| Formula | System | Theory | Remark | IR intensity increase ΔI per cell, as one line of the same peak height [km/mol] |
|---|---|---|---|---|
| hydroxylated α-cristobalite SiO<sub>2</sub>(101) (single silanols, 4.9 OH/nm²) | gain peak (mostly the antisymmetric C-H stretch of CH2 bonded to two C) in the infrared difference spectrum (after less before, reacting groups only, field normal to the surface, 20 cm-1 line width) of the step Ru(chd)(CO)3 → Ru(chd)(CO)2* + CO (chd = 1,3-cyclohexadiene), 1.6 nm² cell | r²SCAN+rVV10 | not checked against measurements; the product may have lower forms | 2.8 |